formula & space group & functional & average volume per atom [A^3/atom] \\
\hline
Cd$_{2}$Mn$_{5}$Fe$_{2}$S$_{10}$ & C2 & r²SCAN+rVV10 & 21.8 \\
Cs$_{2}$LiLaBi$_{2}$ & Ibam & r2SCAN & 44.8 \\
LiRh$_{2}$Al$_{3}$ & P$\bar{3}$m1 & r2SCAN & 13.3 \\
Ca4Mn2RuO9 & R3 & r²SCAN+U & 12.4 \\
Ni$_{9}$O$_{10}$ & C2/m & r²SCAN+U & 9.4 \\
BaC$_{6}$ & R$\bar{3}$m & r2SCAN & 12.3 \\
Fr$_{2}$MnFeCl$_{6}$ & P$\bar{3}$m1 & r²SCAN+U+rVV10 & 28.2 \\
Rb2Pd3Te4 & R-3m & r2SCAN & 34.2 \\